DFT results

ZrRhGe in P-62m, hexagonal was studied in r2SCAN, where its CIE L* equals 76, its CIE a* equals -2, its CIE 1976 b* coordinate equals 0.00 and its C* equals 2.
TiNiAl in Amm2 was studied in r2SCAN, where its total magnetic moment per atom equals 0.3 μB/atom.
K2TiSe3 in C2/c, monoclinic was studied in r²SCAN+rVV10, where its electron effective mass me* at 3° from c equals 0.48 mₑ, its electron mass in a direction 3° away from the perpendicular to the b–c plane equals 7.1 mₑ and its effective mass of electrons along the crystallographic b axis equals 19 mₑ.
Within r2SCAN, Ta3Nb4In in P4/mmm, tetragonal is found to have a Nb-site Vzz of 3.09 ×10²¹ V/m², a ηQ(Nb) of 0.50, a Nb quadrupolar coupling magnitude of 23.9 MHz, a highest pure quadrupole resonance frequency of niobium of 3.90 MHz, an In-site Vzz of 0.60 ×10²¹ V/m² and a ηQ(In) of 0.00.
Within r²SCAN+rVV10, Hg3SnTe2Cl6 in C2/m, monoclinic is found to have a cell volume per atom of 29 Å3/atom.
Within r2SCAN, LiMgIrH6 in P-43m, cubic is found to have a calculated band gap of 4.0 eV.
Y2Pd3AgSi4 in P-4m2 was studied in r2SCAN, where its C_abs/V of a small sphere in water (400–700 nm) equals 21 μm²/μm³ and its C_abs/V of a small sphere in water (700–1350 nm) equals 7.3 μm²/μm³.
Ni3Ga7 in Im-3m was studied in r2SCAN, where its CIE L* equals 82, its CIE a* equals -2, its CIE 1976 b* coordinate equals -1 and its C* equals 2.
MgZr5N6 in C2/m was studied in r2SCAN, where its C_abs/V of a small sphere in water (400–700 nm) equals 48 μm²/μm³ and its C_abs/V of a small sphere in water (700–1350 nm) equals 3.0 μm²/μm³.
Within r2SCAN, Dy7Co4InGe12 in P4/m, tetragonal is found to have a N_5d(EF) of Dy in states/(eV·Dy atom) of 0.44, a N_3d(EF) of Co in states/(eV·Co atom) of 0.89, a N_5s(EF) of In in states/(eV·In atom) of 0.015, a N_5p(EF) of In in states/(eV·In atom) of 0.13, a N_4s(EF) of Ge in states/(eV·Ge atom) of 0.032 and a N_4p(EF) of Ge in states/(eV·Ge atom) of 0.21.
Within r²SCAN+U+rVV10, KAgCoCl5 in C2/c is found to have an effective electron mass in the c direction of 0.55 mₑ.
Within r2SCAN, Sc3Pd2Ga7 in Cmmm, orthorhombic is found to have an E_form of -0.6 eV/atom.